Calculated properties

Compound  System  Functional  Remark  Result
an O vacancy with added NH near the interface of amorphous Al2O3 on amorphous In3GaZn2O8  0.4 Å into the amorphous In3GaZn2O8 from interface 1  hybrid DFT (HSE06)  one site in one model; a metastable level; the glass itself may hold the carrier; the passivant doesn't stay bonded at the defect; includes a wider rearrangement of the stack; its depth differs with its charge; this method missed its lab check  E(+4/+3) − EV, with EV of amorphous In3GaZn2O8 0.87 eV
substitutional Ti on an In site near the amorphous HfO2/amorphous In3GaZn2O8 interface  0.9 Å into the amorphous In3GaZn2O8 from interface 2, at a site bonded to 6 O  hybrid DFT (HSE06)  one site in one model; one charge is only metastable; the glass itself may hold the carrier  E(+1/0) − EV, with EV of amorphous In3GaZn2O8 3.16 eV; E_CBM(a-In3GaZn2O8) − ε(+1/0) -0.89 eV; E(+1/0) − EV, with EV of amorphous HfO2 3.15 eV; E_CBM(a-HfO2) − ε(+1/0) 2.40 eV